First-principles data

BEEF-vdW on rescaled rev-vdW-DF2 geometries gives a single Ga-for-Al substitution in the surface plane of Al3Sc(111) with mixed Al/Sc termination (remark: the same calculation in rev-vdW-DF2 missed its lab check on pure metals) a substitution energy of Ga for Al (Ga referenced to gas-phase GaH3 minus 3/2 H2, Al to solid Al) of -1.63 eV and a solute segregation energy (zero at the corresponding site 4.9 Å deep, negative where this site is more stable) of -0.23 eV.